Formula  Space group  Case  Functional  Lowest zone-center optical phonon frequency (negative if imaginary) [cm⁻¹]
Hf2GeS4Se2  Cm  -1% axial strain in the [010] direction  r2SCAN+D3(BJ)  57.59
BaCaZn  P4/mmm  -  PET-MAD-S 1.6 (machine-learned potential)  37.97